Simulation summary

crystal, space group, method, remark, result
CdAlSbSe, "R3m, No. 160", r2SCAN and r2SCAN+rVV10, signs depend on the cell's orientation, linear electrooptic coefficient r51 (electronic only) -2.56 pm/V; linear electrooptic coefficient r22 (electronic only) -2.77 pm/V; linear electrooptic coefficient r13 (electronic only) -2.58 pm/V; linear electrooptic coefficient r33 (electronic only) 2.36 pm/V
AuInSe2, I-42m, r2SCAN and r2SCAN+rVV10, signs depend on the cell's orientation, linear electrooptic coefficient r41 (electronic only) 2.12 pm/V; linear electrooptic coefficient r63 (electronic only) 1.88 pm/V
HfPtSn, F-43m, DFT-r2SCAN, signs depend on the cell's orientation, linear electrooptic coefficient r41 (electronic only) 1.27 pm/V
LiSrB3S6, "Cc, No. 9", DFT-r2SCAN, signs depend on the cell's orientation, linear electrooptic coefficient r62 (electronic only) -0.93 pm/V; linear electrooptic coefficient r51 (electronic only) -0.31 pm/V; linear electrooptic coefficient r21 (electronic only) -0.88 pm/V; linear electrooptic coefficient r11 (electronic only) 0.77 pm/V; linear electrooptic coefficient r31 (electronic only) -0.06 pm/V; linear electrooptic coefficient r42 (electronic only) 0.47 pm/V
chalcopyrite CdSiAs2, "I-42d, No. 122", DFT-r2SCAN, signs depend on the cell's orientation, linear electrooptic coefficient r63 (electronic only) -3.95 pm/V; linear electrooptic coefficient r41 (electronic only) -3.99 pm/V
BaBi2SnS6, "R3, No. 146", r2SCAN and r2SCAN+rVV10, signs depend on the cell's orientation, linear electrooptic coefficient r33 (electronic only) 2.03 pm/V; linear electrooptic coefficient r41 (electronic only) 0.00 pm/V; linear electrooptic coefficient r11 (electronic only) -0.15 pm/V; linear electrooptic coefficient r51 (electronic only) 2.30 pm/V; linear electrooptic coefficient r13 (electronic only) 2.28 pm/V; linear electrooptic coefficient r22 (electronic only) 1.13 pm/V
CuGaSiSe4, "I-4, No. 82", DFT-r2SCAN, signs depend on the cell's orientation, linear electrooptic coefficient r41 (electronic only) -2.29 pm/V; linear electrooptic coefficient r63 (electronic only) -2.34 pm/V; linear electrooptic coefficient r51 (electronic only) -2.23 pm/V; linear electrooptic coefficient r13 (electronic only) -2.28 pm/V
MgGaON, "Pca2_1, No. 29", DFT-r2SCAN, signs depend on the cell's orientation, linear electrooptic coefficient r33 (electronic only) 0.13 pm/V; linear electrooptic coefficient r13 (electronic only) 0.05 pm/V; linear electrooptic coefficient r23 (electronic only) 0.08 pm/V; linear electrooptic coefficient r51 (electronic only) 0.05 pm/V; linear electrooptic coefficient r42 (electronic only) 0.07 pm/V
KCa(CO3)F, "P-6m2, No. 187", DFT-r2SCAN, signs depend on the cell's orientation, linear electrooptic coefficient r22 (electronic only) -1.56 pm/V
Y3Au3Sb4, "I-43d, No. 220", DFT-r2SCAN, signs depend on the cell's orientation, linear electrooptic coefficient r41 (electronic only) -1.14 pm/V
CaBi2PdO6, "R3, No. 146", DFT-r2SCAN, signs depend on the cell's orientation, linear electrooptic coefficient r51 (electronic only) 0.82 pm/V; linear electrooptic coefficient r11 (electronic only) -1.02 pm/V; linear electrooptic coefficient r13 (electronic only) 0.76 pm/V; linear electrooptic coefficient r41 (electronic only) 0.00 pm/V; linear electrooptic coefficient r33 (electronic only) -1.18 pm/V; linear electrooptic coefficient r22 (electronic only) 2.60 pm/V
half-Heusler LuNiSb, "F-43m, No. 216", DFT-r2SCAN, signs depend on the cell's orientation, linear electrooptic coefficient r41 (electronic only) 3.08 pm/V
ZnGeN2, "I-42d, No. 122", DFT-r2SCAN, signs depend on the cell's orientation, linear electrooptic coefficient r63 (electronic only) -0.71 pm/V; linear electrooptic coefficient r41 (electronic only) -0.70 pm/V
LaSeF, P-6m2, DFT-r2SCAN, signs depend on the cell's orientation, linear electrooptic coefficient r22 (electronic only) -3.73 pm/V
monoclinic Ga2S3, -, DFT-r2SCAN, signs depend on the cell's orientation, linear electrooptic coefficient r33 (electronic only) 2.42 pm/V; linear electrooptic coefficient r13 (electronic only) -1.10 pm/V; linear electrooptic coefficient r51 (electronic only) -1.07 pm/V; linear electrooptic coefficient r23 (electronic only) -0.78 pm/V; linear electrooptic coefficient r42 (electronic only) -0.76 pm/V; linear electrooptic coefficient r31 (electronic only) 0.20 pm/V
w-BN, "P6_3mc, No. 186", DFT-r2SCAN, signs depend on the cell's orientation, linear electrooptic coefficient r33 (electronic only) -0.50 pm/V; linear electrooptic coefficient r13 (electronic only) 0.26 pm/V; linear electrooptic coefficient r51 (electronic only) 0.25 pm/V